Calculated properties

r²SCAN predicts that YbAgF4 in #140 has an enthalpy of formation of -3.13 eV/atom.

r²SCAN gives SrIr4Si2 in #136 an enthalpy of formation of -0.64 eV/atom.

r2SCAN+rVV10 predicts that Sr2OSe in #129 has an enthalpy of formation of -2.64 eV/atom.

r²SCAN predicts that Sc2Cu2Sb in #127 has an enthalpy of formation of -0.52 eV/atom.

r²SCAN predicts that Ba2Mg4AlGe3 in #115 has an enthalpy of formation of -0.44 eV/atom.

r²SCAN gives La2Mg4PtAg in #38 an enthalpy of formation of -0.49 eV/atom.

r²SCAN predicts that La2Co3IrAs4 in #115 has an enthalpy of formation of -0.78 eV/atom.

r2SCAN+rVV10 predicts that C14H15N5O4 in P-1 has an enthalpy of formation of -0.14 eV/atom.